Computed values

tetragonal technetium mononitride in P4/mbm, no. 127
functional: DFT-r2SCAN
calculated band gap: 0.0 eV

monoclinic Sn3Co3As4 in C2/c, no. 15
functional: r²SCAN+rVV10
density: 7.84 g/cm³
energy above competing phases: 45 meV/atom
cohesive energy: 3.90 eV/atom
states at Fermi level: 0.30 per eV per atom

monoclinic InScBa3Sb4 in Cc, no. 9
functional: DFT-r2SCAN
volume: 39 Å³ per atom

L12 Pt3Hf
functional: DFT-r2SCAN
density: 19.72 g/cm³
energy above competing phases: -143 meV/atom
cohesive energy: 7.00 eV/atom
states at Fermi level: 0.05 per eV per atom

Ta2NbO8 in C2/m
functional: DFT-r2SCAN
net moment: 0.0 μB per atom

orthorhombic AlMnTa in Cmcm, no. 63
functional: DFT-r2SCAN
energy of formation: -0.3 eV per atom

C14 HfFe2 in P63/mmc, (10-10) surface
functional: DFT-r2SCAN
surface energy: 2.5 J/m²

orthorhombic Ta4Ge in Cmmm, no. 65
functional: DFT-r2SCAN
density: 15.22 g/cm³
energy above competing phases: 120 meV/atom
cohesive energy: 7.29 eV/atom
states at Fermi level: 0.80 per eV per atom

monoclinic Os2Pb3O8 in P2/m, no. 10
functional: DFT-HSE06
largest atomic moment: 1.26 μB
magnetisation: 0.00 T

orthorhombic ordered Sn0.5Ge0.5 in Pmma, no. 51, (101) surface plane
functional: DFT-r2SCAN
surface energy: 0.6 J/m²

monoclinic H2Si6CO11 in Cm, no. 8
functional: r²SCAN+rVV10
net moment: 0.0 μB per atom

triclinic MoBiCsSe5 in P1, no. 1
functional: DFT-r2SCAN
volume: 36 Å³ per atom